Calculated properties

formula, space group, case, theory, remark, result
CdMg₅S₆, #156, -, hybrid DFT (HSE06), -, mass per unit volume 2.553 g/cc; mean NN distance 2.455 Å; a 4.028 Å; length of lattice vector c 19.73 Å; average nearest-neighbor distance at the 4-coordinate S site 2.467 Å
IrPt₄Ni₃, #139, -, WC, -, DOS within ~0.2 eV of E_F 1.625 states/eV per atom; spin polarization P close to the Fermi level -33.27 %; largest local magnetic moment (spin contribution) 0.529 μB
ScY₂GaN₄, #65, on the lattice of ScIn2GaN4, LAK, -, m_h* (harmonic average over directions) 0.450 mₑ
Pb4STe3, R-3m, -, DFT (r2SCAN), -, V/N 32.6 Å³/atom
In2PbZrO6, R3, on the lattice of Sc2PbZrO6, DFT (r2SCAN), -, computed band-gap energy 3.08 eV
Ta₅Mn₄Co, #123, -, PET-OMat-S (machine-learned potential), -, V/N 14.4 Å³/atom
Pu2Pt2In, P4/mbm, -, DFT (r2SCAN), not the ground state, magnetic moment per atom 2.05 μB per atom
Na₄GaCl₅, #12, -1% biaxial strain in the (001) plane, DFT (r2SCAN), -, m_h* (harmonic average over directions) 2.184 mₑ; elastic strain energy 1.013 meV/atom; average in-plane stress (σ_xx + σ_yy)/2 (tensile > 0) -0.499 GPa
Au₃Pd, #139, -, EAM (force field), -, Voigt–Reuss–Hill shear modulus 32.78 GPa; polycrystalline Young's modulus (Hill) 92.48 GPa; elastic tensor component C11 197.7 GPa; elastic tensor component C12 161.7 GPa; elastic tensor component C13 160.3 GPa; elastic tensor component C33 193.2 GPa
corundum-type vanadium sesquioxide, -, +1% biaxial strain in the (11-20) plane, DFT (PBEsol), doubtful: two programs disagree under PBEsol, optical reflectance for 589 nm light 51.80 %; RI at 589 nm 2.211; extinction coefficient k at 589 nm 2.835; extinction coefficient k at 193 nm 1.151
CuFe₃Ni₃, #160, -, DFT (PBEsol), -, mass per unit volume 8.910 g/cc; mean NN distance 2.459 Å; a 2.468 Å; length of lattice vector c 43.16 Å; average nearest-neighbor distance at the 12-coordinate Cu site 2.510 Å
TiGeO₄, #82, -, DFT (r2SCAN), -, compression modulus 10 GPa